First-principles data

| Compound | Symmetry | Functional | Result | measured |
|---|---|---|---|---|
| LuIBr | P21/m | DFT-LDA | N(E) within ~0.2 eV of E_F 0.660 states/eV per atom | - |
| Ag5Eu4Sr | P4/mmm | DFT (PBEsol) | density 7.872 g/cm3; mean NN distance 3.214 Å; a-axis lattice constant 3.753 Å; lattice constant c 18.49 Å; average of the 14 shortest interatomic distances from the Eu site 3.431 Å | - |
| wurtzite MgS | - | PET-OMat-S (machine-learned potential) | G_Hill 17.74 GPa; Hill Young's modulus E_H 48.05 GPa; elastic stiffness c11 80.34 GPa; elastic stiffness c12 45.26 GPa; elastic stiffness c13 42.60 GPa; elastic stiffness c33 73.76 GPa | - |
| SZn | P3m1 | DFT (PBEsol) | electron effective mass m* 0.17 m_e | SZn (phase not stated): electron mass = 0.28 m_e (at Γ) |